First-principles data

* Cs2RuF2I3Br (Fmm2, no. 42): DFT-HSE06 mean I NN distance 2.712 angstrom
* CsCd4P2Bi (C2/m, no. 12): DFT-PBEsol computed band gap E_g 0.00 eV